First-principles data

According to PBEsol+U, a neutral Lu-on-Ra antisite in Ra2LuMoO6 [Fm-3m] (40-atom cell) has a DOS within ~0.4 eV of EF of 0.439 states/eV per atom.
According to HSE06, gold replacing platinum (Au(Pt)) (next to 2 Ag and 10 Pt) in Pt13Ag3 [P-6m2] (1 of 26 replaced) has a DOS within ~0.4 eV of EF of 0.700 states/eV per atom.
According to HSE06, neutral silicon on the indium site (Si(In)) in Nb4InSiC2 [P-6m2] (supercell of 32 atoms) has a DOS within ~0.4 eV of EF of 0.346 states/eV per atom.
According to HSE06, scandium replacing iron (Sc(Fe)) in L12 FePd3 [Pm-3m] (1 of 8 replaced) has a DOS within ~0.4 eV of EF of 0.393 states/eV per atom, a spin polarization near EF of -28.97 %, a net spin magnetic moment per cell of 32.11 Bohr magnetons and a maximum atom-resolved spin moment of 3.843 Bohr magnetons.